{"formula": "Hf2CN", "sg": "P4/nmm", "case": "(100) surface plane, t_film = 9.7 Å", "xc": "HSE03+SOC", "electronic DOS in a window of about ±0.2 eV centered on the Fermi energy [states/eV per atom]": 0.331}
{"formula": "BaIr4In6", "sg": "I-42m", "case": "(100) surface plane, t_film = 10.5 Å", "xc": "GGA-PBEsol", "electronic DOS in a window of about ±0.2 eV centered on the Fermi energy [states/eV per atom]": 0.699}